DFT results

## ZrCl, sheet
PBE+D3(BJ) results
a-axis length: 3.396 angstrom
average nearest-neighbor distance: 2.625 angstrom
thickness excluding van der Waals radii: 5.867 angstrom